DFT results

| Formula | Space group | System | Functional | Remark | Result | experiment |
|---|---|---|---|---|---|---|
| β-CuCNS | No. 160 | +1.6% uniaxial strain along [11-20] | DFT-PBEsol | - | calculated band gap 2.1 eV | CuCNS (β, R3m): optical gap = 3.6 eV (p-type, absorption edge at 345 nm, diffuse reflectance) |
| orthorhombic strontium dioxide | No. 62 | -0.8% biaxial strain in the (001) plane | DFT-PBEsol | - | median energy of the optical transitions 9.649 eV; energy relative to the unstrained cell 0.736 meV/atom; mean in-plane stress, positive in tension -0.737 GPa | - |
| Pt7Ni | Fm-3m | spins ferromagnetic | AM05 | - | net magnetic moment 0.2 μB per atom | - |
| hexagonal Pt$_{2}$In | No. 194 | - | OFR2 | - | density of states within about 0.2 eV of the Fermi level 0.292 states/eV per atom | - |
| rhombohedral Mo$_{3}$S$_{5}$Se | No. 146 | - | rMS-RPBEl | doubtful: it includes the strain energy of another functional's geometry | formation energy -0.5 eV per atom | - |
| tetragonal NdAgIn$_{3}$ | No. 107 | - | DFT (r2SCAN) | doubtful: it includes the strain energy of another functional's geometry | formation energy -0.4 eV per atom | - |
| monoclinic RuIrNi$_{3}$Al$_{5}$ | No. 8 | - | hybrid DFT (HSE06) | - | formation energy -0.6 eV per atom | - |
| rhombohedral MgB$_{2}$GeO$_{6}$ | No. 148 | +4.5% shear strain between [1-100] and [0001] | DFT-PBEsol | - | hole mass (harmonic mean over directions) 1.498 m_e; energy relative to the unstrained cell 3.929 meV/atom; shear stress 3.187 GPa | - |